Task: estimate the r²SCAN result for Ga₅InAs₆ (#157) (+1.5% strain applied along the [112̄0] axis).
Answer: cell volume per atom 23.8 A^3/atom

Task: estimate the r²SCAN result for Pt₂CuNi₃ (#12).
Answer: cell volume per atom 12.6 A^3/atom